| compound | symmetry | method | remark | top zone-centre optical mode [cm⁻¹] |
|---|---|---|---|---|
| NiAs-type MgTe | P63/mmc | AM05 | without LO-TO splitting | 304 |